Calculated properties

| crystal | space group | functional | result |
|---|---|---|---|
| Ca3SnF2 | Cmcm | AMSET without the carriers' screening of phonons (r2SCAN's bands fitted to HSE06's, with spin-orbit coupling) | hole mobility at 600 K (AMSET) 2 cm² V⁻¹ s⁻¹; maximum p-type power factor at 600 K from AMSET 3.6 μW/(cm K²); S (AMSET, p = 10¹⁹ cm⁻³, T = 600 K) 472 uV/K; dimensionless figure of merit at 600 K, optimized over hole concentration, for an assumed phonon thermal conductivity 0.19; μ_h (AMSET, 600 K, second-best axis) 2 cm² V⁻¹ s⁻¹; intrinsic hole–polar-phonon scattering rate at 600 K 366.5 per ps |
| TiPd2Al3 | P4/mmm | r²SCAN | crystallographic density D_x 6.37 g cm⁻³; formation energy ΔE_cp relative to the most competing phases 30 meV per atom; atomization energy per atom 4.69 eV per atom; density of states at the Fermi energy 0.38 per eV per atom |